Calculated properties

| crystal | system | theory | remark | result |
|---|---|---|---|---|
| m-HfO2(-111) with surface hydroxyls present as bridging OH (2.3 nm⁻²) and terminal OH (2.3 nm⁻²) | HfCl4 adsorbed on a full inhibitor layer of (dimethylamino)trimethylsilane (bound by SiMe3(NMe2) + H* → SiC3H9* + C2H7N; 3.1 per nm²), less one molecule per cell,, in-plane cell area 1.31 nm² | transition-state theory on optB88-vdW//r2SCAN+rVV10 | not checked against measurements; the reference layer relaxed to a lower form; with estimated vibrations | activation energy for molecular desorption from the Arrhenius equation at 250 °C 2.16 eV; decadic logarithm of the molecular desorption rate constant in s⁻¹ at 150 °C -6.8; decadic logarithm of the molecular desorption rate constant in s⁻¹ at 250 °C -1.8; decadic logarithm of the molecular desorption rate constant in s⁻¹ at 350 °C 1.5 |
| TiN(100) (clean surface) | reaction [C2H5S]* + Ru(tmm)(CO)3 → [C2H5S]Ru(tmm)(CO)2* + CO (Ru(tmm)(CO)3 = tricarbonyl(trimethylenemethane)ruthenium) at a full inhibitor layer of diethyl sulfide (bound by Et2S → C2H5S* + C2H5*; 2.2 per nm²), 1.78 nm² surface unit cell, gas-phase pressure of 10 Pa | transition-state theory on rev-vdW-DF2//r2SCAN+rVV10 | not checked against measurements; a higher saddle may lie on the way; an unconfirmed saddle; its electronic state is in doubt; with estimated vibrations | Arrhenius activation energy Ea with the adsorbed state as initial state, T = 250 °C 1.84 eV; log10 of the first-order rate constant for reaction of the adsorbed species, in s⁻¹, at 250 °C -4.7 |
| bare (110) face of tungsten | reaction Ru(tmm)(CO)3 → C7H5O3Ru* + H* (by C-H scission; Ru(tmm)(CO)3 = tricarbonyl(trimethylenemethane)ruthenium) at a full inhibitor layer of pyridine (bound by pyridine → C5H4N* + ½ H2; 4.7 per nm²), less one molecule per cell,, in-plane cell area 1.48 nm² | r2SCAN+rVV10 | not checked against measurements; the inhibitors move aside, over an unknown barrier; the top may be a constrained point on the way into the layer | transition-state level, with the zero of energy at the separated reactants -0.05 eV; activation barrier from the adsorbed state 0.80 eV; change in transition-state energy due to the inhibitor (inhibited − uninhibited, most favorable site on each) 5.73 eV |
| methyl-functionalized amorphous SiO2 (model of SiOCH) with 2.8 Si-CH3/nm² and 1.4 OH/nm² | H2 adsorbed on a full inhibitor layer of (dimethylamino)dimethyl(octyl)silane (bound by SiMe2(nOct)(NMe2) + H* → SiC10H23* + C2H7N; 0.7 per nm²), in-plane cell area 1.45 nm² | HSE06-D3(BJ)//r2SCAN+rVV10 | r2SCAN+rVV10 missed its lab check on layers' densities and losses; one patch of a glass that a learned potential made; the slab may have a lower form | adsorption energy for molecular (undissociated) adsorption, negative if favourable -0.10 eV |